Simulation summary

Formula, Space group, Functional, E_form [eV atom⁻¹]
S4As2F12, "P-1, no. 2", r²SCAN+D4, -1.79